crystal & space group & system & functional & remark & result \\
\hline
orthorhombic W$_4$Si$_3$Ge$_5$ & #44 & at 5 GPa & r2SCAN & - & density of states N(E) averaged over approximately E$_F$ ± 0.4 eV 0.163 states/eV per atom \\
MnC2 & P6/mmm & same cell size and shape as MnB2 & r2SCAN+rVV10 & - & density of states N(E) averaged over approximately E$_F$ ± 0.4 eV 0.526 states/eV per atom; largest atomic spin magnetic moment 3.529 μ_B \\
monoclinic Sc$_2$InAl$_3$As$_6$ & #6 & - & LDA & - & density of states N(E) averaged over approximately E$_F$ ± 0.4 eV 0.323 states/eV per atom \\
monoclinic Zr$_6$Al$_2$GaC$_3$ & #12 & -2% biaxial strain in the (001) plane & MS0 & - & density of states N(E) averaged over approximately E$_F$ ± 0.4 eV 0.368 states/eV per atom \\
tetragonal ScHfTi$_2$Sb$_2$ & #107 & - & rev-vdW-DF2 & - & density of states N(E) averaged over approximately E$_F$ ± 0.4 eV 0.847 states/eV per atom \\
orthorhombic YHf$_2$Ir$_2$ & #69 & - & PBEsol & - & density of states N(E) averaged over approximately E$_F$ ± 0.4 eV 0.783 states/eV per atom; highest zone-center phonon frequency of the computed cell 203.6 cm⁻¹ \\
PtSSe & P3m1 & at 2 GPa & rev-vdW-DF2 & - & density of states N(E) averaged over approximately E$_F$ ± 0.4 eV 0.250 states/eV per atom \\
orthorhombic SrPtGe$_3$ & #42 & - & LDA & - & density of states N(E) averaged over approximately E$_F$ ± 0.4 eV 0.321 states/eV per atom \\
TaNbCo4B4 & Cmmm & - & LDA & - & density of states N(E) averaged over approximately E$_F$ ± 0.4 eV 0.613 states/eV per atom \\
TaPd3 & R-3m & - & HSE06 & - & density of states N(E) averaged over approximately E$_F$ ± 0.4 eV 1.125 states/eV per atom \\
SnPbSi2CGe3 & Cm & - & SCAN+rVV10 & - & density of states N(E) averaged over approximately E$_F$ ± 0.4 eV 0.118 states/eV per atom \\
D022 titanium trialuminide & - & - & LDA & - & density of states N(E) averaged over approximately E$_F$ ± 0.4 eV 0.451 states/eV per atom \\
monoclinic Ba$_2$Au$_2$Sn & #12 & - & BEEF-vdW & - & density of states N(E) averaged over approximately E$_F$ ± 0.4 eV 0.444 states/eV per atom \\
tetragonal LaMnCoGe$_2$ & #119 & - & r2SCAN & doubtful & density of states N(E) averaged over approximately E$_F$ ± 0.4 eV 0.454 states/eV per atom; DOS spin polarization near E$_F$ -2.49 %; highest zone-center phonon frequency of the computed cell 268.9 cm⁻¹; largest atomic spin magnetic moment 3.649 μ_B; energy of mixing ΔE$_{mix}$ (reference states: LaMn$_2$Ge$_2$ and LaCo$_2$Ge$_2$, both in space group I4/mmm) -16.05 meV per atom \\
La6AsP3Se2 & C2 & - & HISS+SOC & - & density of states N(E) averaged over approximately E$_F$ ± 0.4 eV 0.264 states/eV per atom \\
orthorhombic Ba$_2$Ag$_2$S$_3$O & #69 & - & HSE06 & - & density of states N(E) averaged over approximately E$_F$ ± 0.4 eV 0.214 states/eV per atom; polycrystalline shear modulus in the Voigt-Reuss-Hill approximation 28.69 GPa; Young's modulus (Voigt–Reuss–Hill average) 73.51 GPa; highest zone-center phonon frequency of the computed cell 360.6 cm⁻¹; Poisson's ratio (Voigt–Reuss–Hill average) 0.281; v$_L$ (polycrystal) 4.253 km s⁻¹ \\
ZrNbVN3 & P-3m1 & - & MS-PBEl & - & density of states N(E) averaged over approximately E$_F$ ± 0.4 eV 0.370 states/eV per atom \\
LaPt3Al2 & P6/mmm & - & PBEsol+SOC & doubtful & density of states N(E) averaged over approximately E$_F$ ± 0.4 eV 0.447 states/eV per atom \\
tetragonal ZrTiGe & #129 & - & rev-vdW-DF2 & - & density of states N(E) averaged over approximately E$_F$ ± 0.4 eV 0.843 states/eV per atom \\
rhombohedral SrCu$_2$Ag$_3$ & #160 & - & r2SCAN+SOC & - & density of states N(E) averaged over approximately E$_F$ ± 0.4 eV 0.403 states/eV per atom \\
monoclinic HfMg$_5$ & #10 & - & r2SCAN+rVV10 & - & density of states N(E) averaged over approximately E$_F$ ± 0.4 eV 0.577 states/eV per atom \\
orthorhombic TaTiB$_4$ & #47 & 1 + 1 superlattice & rSCAN & - & density of states N(E) averaged over approximately E$_F$ ± 0.4 eV 0.234 states/eV per atom \\
orthorhombic Ta$_4$PdPt$_5$ & #38 & - & PBEsol & - & density of states N(E) averaged over approximately E$_F$ ± 0.4 eV 0.597 states/eV per atom; polycrystalline shear modulus in the Voigt-Reuss-Hill approximation 112.1 GPa; Young's modulus (Voigt–Reuss–Hill average) 293.5 GPa; highest zone-center phonon frequency of the computed cell 204.5 cm⁻¹; energy of mixing ΔE$_{mix}$ (reference states: Ta$_2$Pd$_3$ and Ta$_2$Pt$_3$, both in space group I4/mmm) -15.54 meV per atom; Poisson's ratio (Voigt–Reuss–Hill average) 0.309 \\
orthorhombic ZnVAlO$_4$ & #74 & - & r2SCAN & - & density of states N(E) averaged over approximately E$_F$ ± 0.4 eV 0.198 states/eV per atom; DOS spin polarization near E$_F$ 100 %; largest atomic spin magnetic moment 1.643 μ_B \\